Compound; Space group; Functional; Remark; Formation energy [eV per atom]; measured
V2Ti3N4; C2/m, no. 12; PET-OMAD-S (machine-learned potential); -; -1.64; -
Ru3CoCr12; Fm-3, no. 202; SevenNet-0 (machine-learned potential); -; -0.07; -
Al4GaInSb6; Cm, no. 8; PET-OMAD-S (machine-learned potential); -; -0.10; -
ScGeSe; P4/nmm, no. 129; DFT-PBEsol; -; -1.14; -
WSiC2; R3m, no. 160; DFT-r2SCAN; -; 0.24; -
rh-In2O3; -; PBEsol+D3; doubtful: it includes the strain energy of another functional's geometry; -1.71; formation enthalpy -925.92 kJ/mol, or -1.9193 eV/atom (α, 298 K)
Ti8AlGa5; C2/m; DFT-HSE06; -; -0.46; -
CdCu2GeSe2Te2; Fmm2, no. 42; DFT-r2SCAN; -; -0.30; -